First-principles data

Formula & Symmetry & Functional & Result \\
\hline
Eu2OCl3 & C2/m & r²SCAN & net magnetization 2.17 Bohr magnetons per atom \\
Y₂PbI₂ & #164 & r2SCAN+rVV10 & mean atomic volume 35.6 A^3/atom \\
Cu6ZnSi & P-6m2 & r²SCAN & stiffness coefficient c11 227 GPa; stiffness coefficient c12 145 GPa; stiffness coefficient c13 102 GPa; stiffness coefficient c33 281 GPa; stiffness coefficient c44 48.9 GPa \\
Ga₃Cu₇Y₂ & #10 & r²SCAN & reflectance dip wavelength 500 nm; reflectance at the local minimum of the reflection spectrum 40 % \\
GaCoHf₂ & #11 & r²SCAN & formation enthalpy -0.43 eV/atom \\
InY₆As₂Se₃ & #12 & r2SCAN+rVV10 & Bader volume averaged over Y sites 16.2 Å^3; Bader volume averaged over In sites 38.0 Å^3; Bader volume averaged over As sites 33.4 Å^3; Bader volume averaged over Se sites 32.7 Å^3 \\
MgCuAgGa & F-43m & r²SCAN & rigidity modulus 27.2 GPa; tensile modulus 74.4 GPa; lateral contraction ratio ν 0.37; density ρ 7.15 g/cm3; bulk modulus 93.1 GPa; universal anisotropy index A^U 4.0 \\
InAuCu₂ & #59 & r²SCAN & DOS at the Fermi level 0.29 per eV per atom \\